Compound, Case, Functional, d(C–H) at the TS (bond formed) [Å], "R(N-H) in the transition-state geometry, bond broken [Å]", Lower limit of the transition-state imaginary frequency [1/cm]
H-covered InN(0001)-2×2 with N adatoms, "reaction CH3(g) + H* → CH4(g) (abstraction by a radical) at a surface N adatom, 1.30 nm² cell", r2SCAN+rVV10, 1.30, 1.27, 1373